beta-GaS (P6$_3$/mmc, no. 194)
functional: optB86b-vdW
mass per unit volume: 3.86 g/cc
ΔE vs. competing phases: -89 meV/atom
experiment: density 3.75 g/cm³ (hexagonal)

orthorhombic BaLaO$_8$Y$_4$ (Amm2, no. 38)
functional: DFT (r2SCAN)
mass per unit volume: 5.91 g/cc
ΔE vs. competing phases: 73 meV/atom
atomisation energy per atom: 6.78 eV atom⁻¹
electronic density of states at the Fermi level N(E$_F$): 0.09 per eV per atom

cubic MoRe$_2$Ti (Fm$\bar{3}$m, no. 225)
functional: DFT (r2SCAN)
mass per unit volume: 14.23 g/cc
ΔE vs. competing phases: -30 meV/atom
atomisation energy per atom: 6.69 eV atom⁻¹
electronic density of states at the Fermi level N(E$_F$): 0.32 per eV per atom

rhombohedral B$_{12}$BeN$_2$ (R$\bar{3}$m, no. 166)
functional: r²SCAN+rVV10
mass per unit volume: 2.57 g/cc
ΔE vs. competing phases: -74 meV/atom
atomisation energy per atom: 6.44 eV atom⁻¹